Simulation summary

AgIn$_{2}$ in Fm$\bar{3}$m by r2SCAN -> calculated density 7.73 g/cc, energy relative to competing phases -20 meV per atom, E$_{coh}$ 2.62 eV per atom, D(E$_{F}$) 0.34 per eV per atom
Li$_{4}$Zr$_{5}$N$_{7}$ in P$\bar{3}$m1 by r2SCAN -> B$_{0}$ 176 GPa